| Formula | Space group | Case | Theory | Remark | Result |
|---|---|---|---|---|---|
| the gas-phase dissociative electron attachment e⁻ + Hf(allyl)(NMe2)3 → Hf(NMe2)3 + allyl⁻ | - | - | r2SCAN-D4//ωB97X-D3(BJ) | not checked against measurements | 0 K thermochemical threshold energy 2.42 eV |
| orthorhombic HfO₂ | Pca2₁ | La_Hf-C_O pair, charge 0, spin 1/2, on the O site with 4 Hf at a mean 2.18 Å, about C1 symmetry, nucleus: O with 3 Hf at 2.01 to 2.22 Å, 2.81 Å from the atom with the most spin | r2SCAN on HSE06 geometries | the electron may be partly the host's own | CQ(¹⁷O) 1.72 MHz; local spin population from Voronoi analysis 0.029 electrons |
| gaseous Ni(CO)2(NCMe) | - | name: (acetonitrile)dicarbonylnickel | r2SCAN-D4//ωB97X-D3(BJ) | not checked against measurements; the double hybrid and the other functionals disagree | IP_vert 8.54 eV; adiabatic IE with rearrangement upon ionization 7.22 eV |
| a free-standing (001) film of 6 cation layers cut from polar orthorhombic (Pca21) ZrO2 | - | polar axis c, 1×2 cell, with 2 × (OH⁻ added on the positive face and H⁺ added on the negative face), doped with 1 Sn for Zr per 53 Å² cell, dopants in the outermost cation layer at the polarization's negative face | r2SCAN on r2SCAN+rVV10 geometries | not checked against measurements; sensitive to the arrangement of H | doping-induced change in the vacuum level difference (positive polar surface minus negative polar surface) 0.00 eV |